Computed values

Formula; Space group; Case; Method; Remark; CBM depth below vacuum [eV]
ordered GaSe0.5S0.5; R3m, rhombohedral; nanosheet, 1-layer; revPBE+D3(BJ)+SOC; doubtful; 3.49
scotlandite (PbSO3); -; (010) facet, 5.3 Å thick; r2SCAN+rVV10; -; 2.65